DFT results

TaNb₃Ru₂ (space group Amm2, orthorhombic)
functional: DFT (LDA)
ΔEf: -0.20 eV/atom

PdAu₂Ag₅ (space group Pbam, orthorhombic)
functional: DFT (LDA)
remark: doubtful: it includes the strain energy of another functional's geometry
ΔEf: -0.04 eV/atom

Y₂RuF₂ (space group I4/mmm, tetragonal)
functional: DFT-PBEsol
ΔEf: -2.27 eV/atom

HfTiRu₆C (space group F4̄3m, cubic)
functional: vdW-DF-cx
remark: doubtful: it includes the strain energy of another functional's geometry
ΔEf: -0.30 eV/atom

Ti₄CuBi₂ (space group I4/mcm, tetragonal)
functional: DFT-HSE06
remark: doubtful: it includes the strain energy of another functional's geometry
ΔEf: -0.14 eV/atom

Lu₂Ni₂Sn (space group P4/mbm, tetragonal)
functional: MS0
remark: doubtful: it includes the strain energy of another functional's geometry
ΔEf: -0.61 eV/atom

cadmium metavanadate (space group Amm2, orthorhombic)
functional: DFT-HSE06
ΔEf: -2.13 eV/atom

Y₂OBr₂ (space group C2/m, monoclinic)
functional: MACE-MPA-0 (machine-learned potential)
remark: doubtful: it includes the strain energy of another functional's geometry
ΔEf: -2.36 eV/atom

Ag₄Al₃GaSe₈ (space group P1, triclinic)
functional: PET-OMAD-S (machine-learned potential)
ΔEf: -0.53 eV/atom

Cu₈Sn (space group I4/mmm, tetragonal)
functional: DFT-HSE06
remark: doubtful: it includes the strain energy of another functional's geometry
ΔEf: 0.00 eV/atom

In3Se4 (space group Fd-3m)
functional: DFT-r2SCAN
ΔEf: -0.62 eV/atom

Sc₄IrCu₂Zn (space group R3̄m, rhombohedral)
functional: N12
remark: doubtful: it includes the strain energy of another functional's geometry
ΔEf: -0.44 eV/atom